DFT results

At the LDA (VWN) level, the (11-20) surface of AuSn2Sb [R-3m] (8.4 Å film) shows a calculated electronic band gap of 0.00 eV.
At the r2SCAN meta-GGA level, Mg2Al3InTe8 [Pm] shows a harmonic average of the effective mass of holes over crystal directions of 0.515 m₀ and an enthalpy of mixing ΔH_mix from the Ama2 end members MgAl2Te4 and MgIn2Te4 of 5.478 meV/atom.
At the HSE06 hybrid DFT level, a Se-for-Br substitution (Se_{Br}) in tetragonal Rb2CuAuCl2Br4 [No. 139] (substitution level 1/12) (remark: doubtful) shows a calculated widest DOS gap near the Fermi level E_F of 1.656 eV.
At the PET-OMat-S (machine-learned potential) level, a P-for-S substitution (P_{S}) in tetragonal NiRh2S4 [No. 141] (substitution level 1/16) shows a substitutional energy of 0.22 eV.
At the r2SCAN+rVV10 level, a Ru-for-Fe substitution (Ru_{Fe}) (next to 4 Fe and 8 Pd) in monoclinic Fe3Pd4Ni [No. 12] (substitution level 1/12) shows a density of states within about 0.4 eV of the Fermi energy of 0.669 states/eV per atom, a near-E_F spin polarization of -57.73 %, a net spin magnetic moment per cell of 46.03 μ_B and a largest local magnetic moment (spin contribution) of 3.487 μ_B.
At the r2SCAN meta-GGA level, a neutral missing In atom (v_{In}) (site 2 of 4) in orthorhombic In6P2As3Sb [No. 25] (24-atom cell, chemical potentials of the pure elements) (remark: doubtful) shows a ΔE_f of 4.17 eV.
At the DFT-LDA level, neutral interstitial Au (Au_{i}) in monoclinic Sr2Au2Sb [No. 12] (30-atom cell, chemical potentials of the pure elements) (remark: doubtful: it includes the strain energy of another functional's geometry) shows a ΔE_f of 0.49 eV.
According to HSE12, monoclinic PtPd3Se8 [No. 12] has a density of states within about 0.4 eV of the Fermi energy of 0.223 states/eV per atom.
According to N12, neutral Li in an interstitial position (Li_{i}) in monoclinic TaSn2SSe5 [No. 8] (27-atom host supercell) has a density of states within about 0.4 eV of the Fermi energy of 0.296 states/eV per atom.
At the rSCAN level, tetragonal MoPO5 [No. 85] shows a largest local magnetic moment (spin contribution) of 0.400 μ_B.
At the HSE06 hybrid DFT level, an As-for-Te substitution (As_{Te}) in rhombohedral Sc2GeTe [No. 166] (substitution level 1/7) shows a substitutional energy of 0.49 eV.
At the DFT-LDA level, a (100)-oriented surface of orthorhombic Y3Pd [No. 62] (film 3.5 angstroms in thickness) (remark: doubtful: it includes the strain energy of another functional's geometry) shows a surface energy of 1.56 J m-2.
According to r2SCAN+D3(BJ)-ATM, a (110)-oriented surface of tetragonal HfZr2Ag [No. 123] (film 4.4 angstroms in thickness) has a calculated electronic band gap of 0.00 eV.
At the vdW-DF-cx level, hexagonal Sc2ZrS3 [No. 194] shows a density of states within about 0.4 eV of the Fermi energy of 0.476 states/eV per atom.
At the rVV10 level, a two-dimensional (2D) nanosheet of orthorhombic C2N2H5Cl [No. 36] (1 ML) shows an electron effective mass of 4.80 m₀.
According to r2SCAN meta-GGA, a neutral missing Co atom (v_{Co}) in hexagonal FeCo3Ni3 [No. 176] (28-atom host supercell) has an avg. 1NN radial relaxation around the defect (+ outward, − inward) of -0.026 Å and a maximum atomic displacement in the host lattice of 0.057 Å.